Calculations on the reaction Al-O + HF → Al-F + H-O of one molecule with one Al-O bond in amorphous LaAlO3 network (at one 1.76 Å bond picked for a low transition state, with the attacked Al bonded to 4 O, and the leaving O to 1 Al and 3 La at angles of 84°, 123° and 131° to the bond, in the product) with r²SCAN+rVV10 (remark: a learned potential made the glass; other bonds change too; the molecule falls apart with no barrier; the attacked bond doesn't fully break) yield a d(Al–O) between the attacked and leaving atoms of 1.86 Å, an Al···F separation of the attacked centre and the guest molecule's F of 1.94 Å, a distance between the F of the molecule and the transferred H of 2.68 Å and a leaving O–transferred H separation of 1.01 Å.